Computed values

We ran r²SCAN+rVV10 on monolayer MoSe2 with an adsorbed Sn_5 cluster (lowest form found, unreacted with the surface) (remark: this method missed its lab check) and found that its binding energy per atom against isolated adatoms (positive if bound) is 1.53 eV, its energy to detach one atom as an isolated adatom is 2.08 eV, its binding energy per atom against free atoms (positive if bound) is 2.65 eV and its energy to split into adsorbed clusters of 3 and 2 atoms is 2.65 eV.
When monoclinic Hf0.25Zr0.75O2, space group P21/c, doped with lanthanum (12.5% of cation sites) and containing 3.12% compensating oxygen vacancies (stress-free, one quasi-random Zr21Hf7La4O62 cell) is calculated with r²SCAN+rVV10 (remark: not checked against measurements; the polar phase is strongly distorted), the energy relative to the polar Pca21 phase is 5.0 meV per formula unit.